Computed values

Compound  Symmetry  System  Method  Remark  Result
monoclinic Pb2CdSeS2  C2/c  -  HISS  doubtful: it includes the strain energy of another functional's geometry  ΔE_mix vs. Immm Pb2CdS3 and Immm Pb2CdSe3 2.152 meV atom⁻¹
Ga4N3As  P3m1  +3% biaxial strain in the (10-10) plane  MS-PBEl  -  average DOS within approximately ±0.2 eV of the Fermi level 0.096 states/eV per atom
rhombohedral Ru-Pt compound Ru2Pt  R32  -  DFT-r2SCAN  -  room-temperature resistivity 24 μΩ cm
orthorhombic Ga2Al3P3As2  Imm2  -  DFT-r2SCAN  -  computed VBM–CBM gap 1.8 eV
tetragonal calcium lanthanum indium sulfide (CaLa2InS)  P4/mmm  -  DFT-PBEsol  -  minimum optical phonon frequency ω_min at the Γ point (imaginary modes negative) 44.39 cm^-1
Nb3Ru  P4/mmm  -  rSCAN  -  average DOS within approximately ±0.2 eV of the Fermi level 0.512 states/eV per atom; average Fermi velocity 5.799 10⁵ m/s
rhombohedral potassium aluminum thallium iodide (K2AlTlI6)  R3  -  DFT-r2SCAN  -  computed minimum direct band gap 2.544 eV
tetragonal Pt-Rh compound PtRh  P4/mmm  -  DFT-HSE06  doubtful  average Fermi velocity 4.731 10⁵ m/s
monoclinic FrAgCu2TeSe  C2/m  2/2 SL  DFT-PBEsol  -  orientationally averaged effective hole mass (harmonic average) 0.519 m_e; VRH shear modulus G 7.91 GPa; modulus of elasticity (Hill average) 20.46 GPa; Poisson's ratio (Hill) 0.294; isotropic aggregate VP 2.204 km s⁻¹; vt (polycrystal) 1.191 km s⁻¹
tetragonal Ga2Se2Te  I41md  -3% uniaxial deformation along [001], cell otherwise fixed  DFT (LDA)  doubtful: the result may owe much to the strain of another method's geometry  computed minimum direct band gap 1.651 eV
monoclinic rubidium lead hydride (RbPbH2)  C2  -  DFT-r2SCAN  -  εs 6
cubic CdSiF6  Fm-3m  -  DFT-HSE06  -  Poisson's ratio (Hill) 0.350